Calculated properties

When a (0001) film of Al2O3 (about 9 Å thick, with V for the outermost Al) is calculated with optB88-vdW, the DOS within ~0.2 eV of E_F is 0.509 states/eV per atom, the near-E_F spin polarization is 100 % and the maximum atom-resolved spin moment is 1.903 μ_B.
When HfNbSe4 (P2/m) is calculated with PBEsol, the DOS within ~0.2 eV of E_F is 0.412 states/eV per atom.
We ran r2SCAN on the (100) CoNi2Si6 surface (I4/mmm) (film thickness 3.8 Å) and found that its DOS within ~0.2 eV of E_F is 0.423 states/eV per atom.
When the (110) FeCoB surface (Fmmm) (film thickness 5.3 Å) is calculated with LDA, the DOS within ~0.2 eV of E_F is 0.961 states/eV per atom, the near-E_F spin polarization is -42.40 % and the maximum atom-resolved spin moment is 2.797 μ_B.